First-principles data

threefold-coordinated Ge atom bonded to two Ge and one O, close to the Al2O3/Ge(001) interface, 0.3 Å into the Ge from interface 2, the lower (001) face of Ge against Al2O3, total charge 0, reaction: Ge-H + HF → Ge-F + H2 / HISS + transition-state theory with a kT/h prefactor (remark: one path at one site in one model; the reactants have a lower arrangement; not checked against measurements) / log10 of the zero-point-corrected forward rate per second (at 125 °C): -5.1 / log10 of the zero-point-corrected forward rate per second (at 400 °C): 2.5
β-phase Ga2O3(010) surface after hydroxylation, with areal densities of 5.8 nm⁻² for terminal OH and 5.8 nm⁻² for bridging OH, reaction O-H* + O-Ga(NMe2)2* → (O)2Ga(NMe2)* + HNMe2 (later ligand exchange; following O-H* + Ga(NMe2)3 → O-Ga(NMe2)2* + HNMe2; the grafted Ga is bonded to one O and one OH of the surface), cell cross-section 1.37 nm² parallel to the surface / HSE06-D3(BJ)//r2SCAN+rVV10 (remark: r2SCAN+rVV10 missed its lab check on barriers; other bonds change too) / activation barrier (from an intermediate): 0.42 eV / reverse barrier (from an intermediate): 0.17 eV / overall barrier (largest rise from any state to a later one, desorption included): 0.92 eV
HfZrO4 (space group Pc), Y replacing Hf neighboring H at an interstitial site, ordered alloy, ground-state structure in each charge state / hybrid DFT (HSE06) (remark: not checked against measurements) / change in formation energy at a hydrostatic volume change of -1.5% (charge -2, Fermi level at the valence band top): 199 meV / change in formation energy at a hydrostatic volume change of +1.5% (charge -2, Fermi level at the valence band top): -182 meV / change in formation energy at -2% biaxial strain in the (001) plane (charge -2, Fermi level at the valence band top): 159 meV / change in formation energy at +2% biaxial strain in the (001) plane (charge -2, Fermi level at the valence band top): -160 meV / change in formation energy at -1% strain under uniaxial stress along [100] (charge -2, Fermi level at the valence band top): -25 meV / change in formation energy at +1% strain under uniaxial stress along [100] (charge -2, Fermi level at the valence band top): 23 meV
interstitial H near the interface of amorphous SiO2 on monolayer MoS2, 5.1 Å into the amorphous SiO2 from interface 2, bonded to 1 O at charge +1, bonded to 1 Si at charge -1 / TASK (remark: one site in one model; its depth differs with its charge; the same calculation in HSE06 missed its lab check) / effective correlation energy U (charge 0): -0.61 eV